Calculated properties

ωB97M-V//ωB97X-D3(BJ) predicts that the gas-phase dissociative ionization e⁻ + YCl3(NMe3) → YCl3⁺ + NMe3 + 2 e⁻ (remark: not checked against measurements) has an Eth (thermochemical, 0 K) of 12.35 eV. ωB97M-V//ωB97X-D3(BJ) predicts that the gas-phase dissociative ionization e⁻ + Mo(CO)4(py) → Mo(CO)3(py)⁺ + CO + 2 e⁻ (py: pyridine) (remark: not checked against measurements; far from the other functionals) has an Eth (thermochemical, 0 K) of 7.99 eV. CCSD(T)//ωB97X-D3(BJ) gives dissociative electron ionisation of an isolated TaCl5(NH3) molecule into TaCl4(NH3)⁺, atomic chlorine and 2 outgoing electrons (remark: not checked against measurements) an Eth (thermochemical, 0 K) of 10.44 eV. B2GP-PLYP-D3(BJ)//ωB97X-D3(BJ) gives dissociative electron ionisation of an isolated NbCl5(C2H4) molecule into NbCl4(C2H4)⁺, atomic chlorine and 2 outgoing electrons (remark: not checked against measurements) an Eth (thermochemical, 0 K) of 10.43 eV. CCSD(T)//ωB97X-D3(BJ) predicts that the gas-phase ion-pair formation e⁻ + Hnacnac → CH3NC(CH3)CHC(CH3)NH⁺ (rearranged) + CH3⁻ + e⁻ (parent molecule: N,N'-dimethyl-2,4-pentanediimine (enamine)) (remark: not checked against measurements) has an Eth (thermochemical, 0 K) of 7.83 eV. CCSD(T)//ωB97X-D3(BJ) gives the gas-phase dissociative electron attachment e⁻ + Ni(NMe2)2 → Ni(NMe2) + NMe2⁻ (remark: not checked against measurements; a ground state's spin is unsure; spin-contaminated) an Eth (thermochemical, 0 K) of 2.54 eV. CCSD(T)//ωB97X-D3(BJ) predicts that the gas-phase dissociative electron attachment e⁻ + Y(OMe)3 → Y(OMe)2⁻ + OCH3 (remark: not checked against measurements) has an Eth (thermochemical, 0 K) of 3.86 eV. CCSD(T)//ωB97X-D3(BJ) gives the gas-phase dissociative electron attachment e⁻ + YCl2(NEtMe) → YCl2⁻ + NEtMe (remark: not checked against measurements) an Eth (thermochemical, 0 K) of 2.25 eV. ωB97M-V//ωB97X-D3(BJ) predicts that the gas-phase dissociative electron attachment e⁻ + MnCp(CO)2(CNMe) → MnCp(CO)2 + CNMe⁻ (as loosely held pieces) (CNMe: methyl isocyanide) (remark: not checked against measurements; the double hybrid and the other functionals disagree; a ground state's spin is unsure) has an Eth (thermochemical, 0 K) of 2.04 eV. CCSD(T)//ωB97X-D3(BJ) gives the gas-phase dissociative electron attachment e⁻ + C2F5CH=CH2 → C2F5 + C2H3⁻ (parent molecule: 3,3,4,4,4-pentafluoro-1-butene) (remark: not checked against measurements) an Eth (thermochemical, 0 K) of 3.90 eV. B2GP-PLYP-D3(BJ)//ωB97X-D3(BJ) predicts that the gas-phase dissociative ionization e⁻ + Sn(NMe2)4 → Sn(NMe2)3 + NMe2⁺ (rearranged) + 2 e⁻ (remark: not checked against measurements) has an Eth (thermochemical, 0 K) of 8.13 eV. CCSD(T)//ωB97X-D3(BJ) gives the gas-phase dissociative ionization e⁻ + TaMeCl4 → TaCl4 + CH3⁺ + 2 e⁻ (remark: not checked against measurements) an Eth (thermochemical, 0 K) of 12.14 eV. ωB97M-V//ωB97X-D3(BJ) gives the gas-phase dissociative electron attachment e⁻ + Mg(EtCp)(OH) → Mg(OH)⁻ + EtCp (remark: not checked against measurements) an Eth (thermochemical, 0 K) of 2.30 eV. B2GP-PLYP-D3(BJ)//ωB97X-D3(BJ) gives the gas-phase dissociative electron attachment e⁻ + YEt2(NH2) → YEt2 + NH2⁻ (remark: not checked against measurements) an Eth (thermochemical, 0 K) of 3.64 eV. CCSD(T)//ωB97X-D3(BJ) gives the gas-phase dissociative electron attachment e⁻ + ZnCl2(NCMe) → ZnCl(NCMe)⁻ (as loosely held pieces) + Cl (NCMe: acetonitrile) (remark: not checked against measurements) an Eth (thermochemical, 0 K) of 2.47 eV. r2SCAN-D4//ωB97X-D3(BJ) predicts that the formation of [TaCl4]⁻ together with rearranged [NiPr2]⁺ by electron impact on TaCl4(NiPr2)(g) (remark: not checked against measurements; a ground state's spin is unsure) has an Eth (thermochemical, 0 K) of 6.18 eV.